Computed values

crystal & case & theory & remark & energy of reaction with all species adsorbed separately [eV] \\
\hline
surface reaction HCHO_ads → CH$_2$_ads + O_ads on Mo(110) with 1.7 × 10¹⁴ cm⁻² of preadsorbed C$_6$H$_6$ & supercell area of 1.75 nm² & optB88-vdW//rev-vdW-DF2 & not checked against measurements & -1.60 \\